Calculated properties

[HSE06-D3(BJ)//r2SCAN+rVV10 with a CCSD(T) cluster correction] α-cristobalite SiO2(101) with 4.9 Si-H per nm², etch step (*O)3SiH + HF(g) + HF(g) → (*O)2SiHF + *OH + HF(g) (HF breaking the Si-O back bond, with a second HF as the proton's relay), simulation box with 1.63 nm² in-plane area (remark: not checked against measurements; a better way to the gas may need less): desorption energy E_des of the volatile product = 0.31 eV
[RPBE//r2SCAN+rVV10] H-terminated Si(001)-(2×1), reaction H* + H* → H2(g) (recombinative desorption; both atoms leave one Si atom) with both atoms from the first of two neighbouring top atoms that aren't dimerised (SiH-H and GeH-H), slab model with a 2.36 nm² lateral cell (remark: not checked against measurements; includes a rearrangement after desorption): desorption energy E_des (gaseous product) = -0.47 eV